formula	symmetry	method	largest second-harmonic d coefficient for all-parallel polarisations at a fundamental wavelength of 1064 nm [pm/V]	d_powder(1064 nm) [pm/V]	phase-matched figure of merit d_eff²/n³ at 1064 nm [pm²/V²]
ordered Hf0.75Zr0.25O2	I-42m	at 1064 nm, r²SCAN carried to HSE06's gap by Miller's rule	0.44	0.32	0.01
ordered Hf0.875Ti0.125O2	P1	at 1064 nm, r²SCAN carried to HSE06's gap by Miller's rule	6.54	3.65	0.38
Rb3Nb(O2)4	I-42m	at 1064 nm, r²SCAN carried to HSE06's gap by Miller's rule	0.69	0.50	0.00